First-principles data

[r²SCAN] wesselsite (strontium copper tetrasilicate), calculated at 300 K: median mean free path of heat-carrying phonons = 2.3 nm, median τ_ph (heat carriers) = 1.1 ps